formula	space group	method	volume [Å³ per atom]
Mn₃Co₃AsP₂	#189	MACE-MPA-0 (machine-learned potential)	12
Na4Bi3SbSe8	R-3m	MACE-MPA-0 (machine-learned potential)	27
TiSiN2O	Cm	GGA-PBE	13
PtAu	#123	GGA-PBE	17
Ga₂AlBP₄	#8	GGA-PBEsol	18
Ba₂SrCaNb₄O₁₂	#139	GGA-PBEsol	13
Cu₄ZrPd₃	#229	PET-OMat-S (machine-learned potential)	14
Fe4Co	I4/m	GGA-PBEsol	11
Hf3TiS8	P2/m	r²SCAN+D3(BJ)	21
CsAuI2Cl	I4/mmm	MACE-MPA-0 (machine-learned potential)	42
full-Heusler Co₂ZrGa	#225	GGA-PBEsol	13
In4Sb3As	P-43m	optB88-vdW	35